Ga3AgCa (space group Fmm2) / DFT-PBEsol / density of states within about 0.4 eV of the Fermi energy 0.338 states/eV per atom